DFT results

Compound & Symmetry & Case & Method & Remark & Result \\
\hline
zinc-blende GaAs & F-43m & interstitial N, charge 0, C2v symmetry, local vibrational mode: the highest of 3, mainly a stretch of As-N & DFT (r2SCAN) & - & harmonic vibrational frequency 769 cm-1; ω_harm (64-site cell, 1 k-point) 764 cm-1; harmonic vibrational frequency with the defect's ¹⁴N replaced by ¹⁵N 746 cm-1 \\
bare Ru(0001) & - & band of the symmetric Ru-C stretch of CH3 bonded to three Ru (one mode per cell) at the reacting site after the step OMe* → O* + CH3* (earlier: OMe is adsorbed alone), 1.0 nm² cell & r2SCAN+rVV10 & such values missed their lab check in r2SCAN+rVV10; the product may have lower forms & harmonic frequency 388 cm-1; harmonic frequency of the deuterated isotopologue (D replacing H) 363 cm-1 \\
α-cristobalite SiO2(101) surface with 4.9 single silanol groups per nm² & - & band of the O-H stretch of hydrogen-bonded OH bonded to Si (one mode per cell) at the reacting site before the step O-MoCl4* + N2H4 → O-MoCl3(NHNH2)* + HCl (earlier: MoCl5 binds at O-H and loses Cl as HCl), 1.6 nm² cell & rev-vdW-DF2 & such values missed their lab check in r2SCAN+rVV10 & harmonic frequency 3485 cm-1 \\
beta-Ga2O3 & - & (O_i + S_O) complex, charge 0, at a 3-fold site of O, Cs symmetry, local vibrational mode: the only one, shared by the defect's O and S & PBEsol at r2SCAN's lattice & its lab check passed, but had no case like this & harmonic vibrational frequency 1013 cm-1 \\
β-Si3N4(0001) surface terminated with 6.0 NH2 and 6.0 NH per nm² & - & band of the antisymmetric N-H stretch of weakly hydrogen-bonded NH2 bonded to Si (2 modes per cell) at the reacting site after the step Ru(dmbd)(CO)3 → Ru(dmbd)(CO)2* + CO (dmbd = 2,3-dimethylbutadiene), 1.5 nm² cell & r2SCAN+rVV10 & such values missed their lab check in r2SCAN+rVV10; the product may have lower forms & intensity-weighted average harmonic wavenumber 3626 cm-1; harmonic frequency of the deuterated isotopologue (D replacing H) 2674 cm-1 \\
Si(100)-(2×1):H,NH2 (one of each per dimer, NH2 at the same end of every dimer in a row) & - & band of the C-H stretch of CH2 bonded to C and N (the lower in wavenumber of 2 such; 3 modes per cell) at the reacting site after the step N-H* + Hf(NEtMe)4 → N-Hf(NEtMe)3* + HNEtMe, 1.2 nm² cell & rev-vdW-DF2 & the product may have lower forms & intensity-weighted average harmonic wavenumber 2810 cm-1 \\
cubic O3Y2 & Ia-3, #206 & (Vac_Y + N_O) complex, charge +1, C1 symmetry, local vibrational mode: the highest of 3 found about its light atoms & DFT (r2SCAN) & its lab check passed, but had no case like this; the defect has a further local mode, which wasn't calculated & harmonic vibrational frequency 1061 cm-1; harmonic vibrational frequency with the defect's ¹⁴N replaced by ¹⁵N 1041 cm-1 \\
OH-terminated amorphous InGaZnO4 (6.9 OH nm⁻²) & - & band of the Si-H stretch of SiH2 bonded to two O (the higher in wavenumber of 2 such; one mode per cell) at the reacting site after the step O-H* + O-SiH2(NEt2)* → (O)2SiH2* + HNEt2 (earlier: SiH2(NEt2)2 binds at O-H and loses NEt2 as HNEt2), 1.2 nm² cell & r2SCAN+rVV10 & such values missed their lab check in r2SCAN+rVV10; one small patch, and a learned potential made the glass; the product may have lower forms & harmonic frequency 2213 cm-1; anharmonic frequency (Morse estimate) 2135 cm-1; harmonic frequency of the deuterated isotopologue (D replacing H) 1591 cm-1 \\
baddeleyite-type HfO2 & - & (Ta_Hf + Si_Hf) complex, charge 0, C1 symmetry, local vibrational mode: the highest of 2, mainly a stretch of O-Si & DFT (r2SCAN) & its lab check passed, but had no case like this & harmonic vibrational frequency 870 cm-1; ω_harm (defect ²⁸Si → ³⁰Si) 866 cm-1; harmonic frequency ω with an O atom 1.67 Å away from the defect's Si labeled as ¹⁸O instead of ¹⁶O 837 cm-1 \\
bare Rh(111) surface & - & band of the torsion of CH3 bonded to two Rh (one mode per cell) at the reacting site after the step AlMe3 → AlMe2* + Me*, 1.0 nm² cell & r2SCAN+rVV10 & such values missed their lab check in r2SCAN+rVV10; the product may have lower forms & harmonic frequency 302 cm-1; harmonic frequency of the deuterated isotopologue (D replacing H) 215 cm-1 \\
bare Ir(111) surface & - & band of the rock of CH3 bonded to Pt (mixed with the bend of CH bonded to two C and Pt; 5 modes per cell) at the reacting site after the step Pt(MeCp)Me3 → Pt(MeCp)Me2* + Me*, 1.0 nm² cell & DFT (PBEsol) & such values missed their lab check in r2SCAN+rVV10; other bonds also changed, which the equation doesn't show; the product may have lower forms & intensity-weighted average harmonic wavenumber 782 cm-1 \\
zinc blende CSi & - & (P_Si + B_Si) complex, 3C polytype, charge 0, Cs symmetry, local vibrational mode: the 2nd highest of 4, mostly of atoms other than the defect's P and B, in a phonon gap & RPBE at r2SCAN's lattice & its lab check passed, but had no case like this & harmonic vibrational frequency 715 cm-1 \\
hexagonal La2O3 & P-3m1, #164 & (Vac_O + Al_La) complex, charge -1, at a 4-fold site of O, C1 but nearly Cs symmetry, local vibrational mode: the 2nd highest of 2, mainly a stretch of O-Al & RPBE at r2SCAN's lattice & its lab check passed, but had no case like this; may lie within the host's longitudinal optical band & harmonic vibrational frequency 548 cm-1 \\
zinc blende GaP & F-43m, #216 & (Si_Ga + Si_Ga) complex, charge +1, C2v symmetry, local vibrational mode: the 5th highest of 6 & DFT (r2SCAN) & a nearby empty level may soften the modes too much; may lie within the host's longitudinal optical band & harmonic vibrational frequency 406 cm-1 \\
wurtzite GaN & - & (Be_Ga + Al_Ga) complex, charge 0, Cs symmetry, local vibrational mode: the 6th highest of 8, in a phonon gap & DFT (r2SCAN) & its lab check passed, but had no case like this & harmonic vibrational frequency 395 cm-1 \\
bare Mo(110) surface & - & band of the rock of CH3 bonded to C (mixed with the wag of CH2 bonded to C and three Mo; C-C stretch of CH3 bonded to C; the higher in wavenumber of 2 such; one mode per cell) at the reacting site before the step Et* → CH2=CH2* + H* (earlier: Et is adsorbed alone), 1.1 nm² cell & r2SCAN+rVV10 & such values missed their lab check in r2SCAN+rVV10 & harmonic frequency 1045 cm-1; harmonic frequency of the deuterated isotopologue (D replacing H) 766 cm-1 \\
OH-terminated monoclinic ZrO2(001) (7.5 bridging OH nm⁻²) & - & band of the skeletal bend at Mo bonded to Cl and five O (mixed with the antisymmetric Zr-O stretch of O bonded to Mo and two Zr; one mode per cell) at the reacting site after the step O-H* + MoO2Cl2 → O-MoO2Cl* + HCl, 1.1 nm² cell & DFT (PBEsol) & such values missed their lab check in r2SCAN+rVV10; the product may have lower forms; less sure, as it couples to atoms that were held & harmonic frequency 591 cm-1 \\
θ-Al2O3 & C2/m, #12 & (H_i + N_O) complex, charge 0, at a 3-fold site of O, Cs symmetry, local vibrational mode: the 2nd highest of 2, a bend or wag of H across its bond to N & RPBE at r2SCAN's lattice & may lie within the host's longitudinal optical band & harmonic vibrational frequency 1000 cm-1 \\
zinc blende InP & - & (Vac_P + C_P) complex, charge 0, C1 symmetry, local vibrational mode: the highest of 3, mainly a stretch of In-C & RPBE at r2SCAN's lattice & - & ω_harm (64-site cell, 1 k-point) 562 cm-1 \\
molybdenite (MoS2) & P6_3/mmc, #194 & (Vac_S + N_S) complex, 2H polytype, at the measured lattice, charge 0, Cs but nearly C3v symmetry, local vibrational mode: the 2nd highest of 3 & DFT (PBEsol) & - & harmonic vibrational frequency 679 cm-1 \\
(001) face of germanium (2×1 structure, rest of the surface covered with H) & - & band of the rock of GeH3 bonded to Ge (4 modes per cell) at the reacting site after the step Ge2H6(g) → GeH3* + GeH3* (at the two atoms of one dimer (bare Ge and bare Ge)), 2.6 nm² cell & DFT (PBEsol) & the product may have lower forms & intensity-weighted average harmonic wavenumber 430 cm-1 \\